Computed values

Formula  Space group  Case  Theory  Result
monoclinic yttrium ruthenium tantalum oxide Y12RuTa3O28  P2, no. 3  -  r²SCAN  net magnetic moment μ 0.0 μ_B/atom
tetragonal Pt2ZnAl intermetallic  I4/mmm, no. 139  (112)-oriented surface  r²SCAN+rVV10  electron work function 5.0 eV